Calculations on ZnB2P2S (#9) with r2SCANh yield a ΔE_f of -0.40 eV per atom.
With DFT-r2SCAN, we obtain for PbTh3N (#221) a B_0 of 100 GPa.
Calculations on Lu7Pt3 (P63mc) with DFT-r2SCAN yield a net magnetization of 0.17 Bohr magnetons per atom.
With HSE06+D3, we obtain for zinc indium telluride (#227) a volume of 29.7 A^3/atom.
Calculations on FeTiP (#189) with DFT-r2SCAN yield a modulus of rigidity (G) of 120 GPa and an E-modulus of 295 GPa.
Calculations on Pd2KF6 (#148) with DFT-HSE06 yield a maximum atomic magnetic moment μ_max of 1.35 Bohr magnetons and a saturation magnetisation μ_0M_s of 0.00 T.
With DFT-r2SCAN, we obtain for K2SbCl6 (#2) a mass per unit volume of 2.57 g/cm³, an energy relative to the most stable decomposition products of 10 meV atom⁻¹ and a cohesive energy per atom of 2.88 eV per atom.
With DFT-PBE, we obtain for Ni3LuGe2 (#191) a volume of 14.8 A^3/atom.